DFT results

HSE06 predicts that Ag2BeI4 [I-42m] has an a-axis lattice constant of 6.601 Å and a lattice constant c of 11.67 Å.
rSCAN gives a (010)-oriented surface of LiNaTe [Pnma] (t_film = 9.1 Å) an EA of 2.31 eV.
BEEF-vdW predicts that a (110)-oriented surface of In4CuAg2 [C2/m] (t_film = 12.2 Å) (remark: doubtful: it includes the strain energy of another functional's geometry) has a γ_surf of 0.63 J m-2.
HSE06 gives CdMgSSe [Cm] an E_form of -1.11 eV/atom.